Calculated properties

Co₈BC₃ in C2/m, spin-polarized, FM by SCAN+rVV10 -> calculated energy band gap 0.0 eV
Fe5RuPd4 in Cmmm by DFT-r2SCAN -> calculated energy band gap 0.0 eV